r²SCAN+rVV10 shifted to the HSE06 gap gives monoclinic RbNpCl₄ [C2/c, No. 15] a long-wavelength refractive index of 1.92, a high-frequency dielectric constant of 3.69, a birefringence Δn at long wavelengths of 0.498, a 589 nm birefringence of 1.178, an absorption threshold for vertical transitions at α = 1 μm⁻¹ of 1.53 eV and a calculated absorption onset energy minus bandgap of 0.00 eV. r2SCAN predicts that tetragonal LaYMg₂ [P4/mmm, No. 123] has an average La Bader charge of 0.51 e, an average Y Bader charge of 1.00 e and an average Mg Bader charge of -0.75 e. HSE06 gives tetragonal CeBiOSe₂ [P4/nmm, No. 129] a magnitude of the largest Ce magnetic moment within atomic spheres of 0.93 μB. r2SCAN gives cubic YRu₄Sb₁₂ [Im3̄, No. 204] a plasma frequency of 1.89 eV, an RMS Fermi velocity of 2.32 ×10⁵ m/s and a ρ0λ product of 36.6 ×10⁻¹⁶ Ω m².